Simulation summary

Sb on Ti's site in rhombohedral BaTiO3 (R3m) was studied in HSE (remark: this charge state isn't settled), where its distance from the Sb atom to its nearest neighbour, O (charge +1) equals 1.97 Å, its displacement of the Sb atom from the lattice site (charge +1) equals 0.17 Å, its distance from the Sb atom to its nearest neighbour, O (charge 0) equals 1.97 Å, its displacement of the Sb atom from the lattice site (charge 0) equals 0.20 Å, its distance from the Sb atom to its nearest neighbour, O (charge -1) equals 2.04 Å and its displacement of the Sb atom from the lattice site (charge -1) equals 0.19 Å.